Within r2SCAN+rVV10 on rescaled r2SCAN geometries, the bound B–vacancy pair, with the vacancy on the N site, in AlTiN2 in I4_1/amd (B coordinated by 3 Ti and 3 Al) (remark: not checked against measurements) is found to have a binding energy of interstitial B to the vacancy (positive if they attract, without zero-point energy) of 6.26 eV and a binding energy of interstitial B to the vacancy (positive if they attract, with zero-point energy from r2SCAN) of 6.27 eV.